Simulation summary

compound & symmetry & functional & magnetic moment per atom [μB per atom] \\
\hline
NiGa2Te4 & P1 & r2SCAN+rVV10 & 0.0 \\